DFT results

Electrons in Sr3Al2Sn2 [Immm] was studied in r²SCAN with spin–orbit coupling (remark: The undoped crystal's own electrons and holes change the coefficient by 10 μV/K or more up to 10²¹ per cm³ at 300 K, up to 10²¹ at 600 K and up to 10²¹ at 900 K, and the second set's often at heavier doping and lower temperature too. Those values hang on the overlap, and on giving electrons and holes the same relaxation time. r2SCAN can close a real gap. HSE06 gives these bands no gap), where its Seebeck coefficient at 600 K (doping 1e+18 per cm³) equals -6 μV/K, its Seebeck coefficient at 600 K (doping 1e+19 per cm³) equals -6 μV/K, its Seebeck coefficient at 600 K (doping 1e+20 per cm³) equals -5 μV/K and its Seebeck coefficient at 600 K (doping 1e+21 per cm³) equals -3 μV/K.
Within r²SCAN with spin–orbit coupling, free holes in Cu<sub>2</sub>BaSe<sub>2</sub> [I4/mmm, #139] (remark: The undoped crystal's own electrons and holes change the coefficient by 10 μV/K or more up to 10¹⁸ per cm³ at 600 K and up to 10¹⁹ at 900 K, and the second set's often at heavier doping and lower temperature too. Those values, of which some even have their sign reversed, hang on the gap, and on giving electrons and holes the same relaxation time. r2SCAN usually makes a gap too narrow. HSE06 gives these bands a gap of 1.16 eV) is found to have a Seebeck coefficient at 600 K (doping 1e+18 per cm³) of 491 μV/K, a Seebeck coefficient at 600 K (doping 1e+19 per cm³) of 535 μV/K, a Seebeck coefficient at 600 K (doping 1e+20 per cm³) of 345 μV/K and a Seebeck coefficient at 600 K (doping 1e+21 per cm³) of 176 μV/K.